NaCu2F6 (sodium copper fluoride) (Imma, orthorhombic)
functional: a test of r2SCAN's magnetic order (no splitting calculated)
average altermagnetic splitting ⟨ΔE⟩ from HSE06: 0.000 eV

CuFeO(AsO4) (C2/c, monoclinic)
functional: a study of an altermagnet's splitting in HSE06 (with r2SCAN's k-mesh correction)
remark: from a coarse k-mesh
average altermagnetic splitting ⟨ΔE⟩ from HSE06: 0.084 eV

CsCrCl3 (C2221)
functional: a study of an altermagnet's splitting in HSE06 (with r2SCAN+rVV10's k-mesh correction)
remark: from a coarse k-mesh
average altermagnetic splitting ⟨ΔE⟩ from HSE06: 0.003 eV

BaHoFe4O7 (barium holmium iron oxide) (C2, monoclinic)
functional: a test of r2SCAN+U's magnetic order (no splitting calculated)
average altermagnetic splitting ⟨ΔE⟩ from HSE06: 0.000 eV

ordered CoI0.5Cl1.5 (C2, monoclinic)
functional: a study of an altermagnet's splitting in HSE06 (with r2SCAN's k-mesh correction)
remark: from a coarse k-mesh
average altermagnetic splitting ⟨ΔE⟩ from HSE06: 0.064 eV

KNb2F6 (potassium niobium fluoride) (Cc, monoclinic)
functional: a study of an altermagnet's splitting in HSE06 (with r2SCAN's k-mesh correction)
average altermagnetic splitting ⟨ΔE⟩ from HSE06: 0.029 eV

NiTeO4 (I41md)
functional: a study of an altermagnet's splitting in HSE06 (with r2SCAN+U's k-mesh correction)
remark: from a coarse k-mesh
average altermagnetic splitting ⟨ΔE⟩ from HSE06: 0.123 eV

Nb2VS4 (niobium vanadium sulfide) (Pc, monoclinic)
functional: a study of an altermagnet's splitting in HSE06 (with r2SCAN+rVV10's k-mesh correction)
average altermagnetic splitting ⟨ΔE⟩ from HSE06: 0.029 eV

CoGeO2(OH)2 (Fdd2, orthorhombic)
functional: a study of an altermagnet's splitting in HSE06 (with r2SCAN+U's k-mesh correction)
remark: from a coarse k-mesh
average altermagnetic splitting ⟨ΔE⟩ from HSE06: 0.059 eV

CaFeOSe (Cmc2_1, orthorhombic)
functional: a study of an altermagnet's splitting in HSE06 (with r2SCAN's k-mesh correction)
remark: from a coarse k-mesh
average altermagnetic splitting ⟨ΔE⟩ from HSE06: 0.023 eV

CrHfS3 (Pna21)
functional: a study of an altermagnet's splitting in HSE06 (with r2SCAN's k-mesh correction)
remark: from a coarse k-mesh
average altermagnetic splitting ⟨ΔE⟩ from HSE06: 0.039 eV

LuFeO2(OH)2 (Cc)
functional: a study of an altermagnet's splitting in HSE06 (with r2SCAN+U's k-mesh correction)
remark: from a coarse k-mesh
average altermagnetic splitting ⟨ΔE⟩ from HSE06: 0.047 eV

Zn4Ni2GeO8 (I4/mmm, tetragonal)
functional: a study of an altermagnet's splitting in HSE06 (with PBEsol's k-mesh correction)
remark: from a coarse k-mesh
average altermagnetic splitting ⟨ΔE⟩ from HSE06: 0.048 eV

CsNiCrF6 (cesium nickel chromium fluoride) (Imma, orthorhombic)
functional: a study of an altermagnet's splitting in HSE06 (with r2SCAN+U's k-mesh correction)
average altermagnetic splitting ⟨ΔE⟩ from HSE06: 0.033 eV

Sr3NiRu2O9 (strontium nickel ruthenium oxide) (C2/c, monoclinic)
functional: a test of r2SCAN's magnetic order (no splitting calculated)
average altermagnetic splitting ⟨ΔE⟩ from HSE06: 0.000 eV

MnV2O5 (manganese vanadium oxide) (C2/c, monoclinic)
functional: a study of an altermagnet's splitting in HSE06 (with r2SCAN+U's k-mesh correction)
remark: from a coarse k-mesh
average altermagnetic splitting ⟨ΔE⟩ from HSE06: 0.057 eV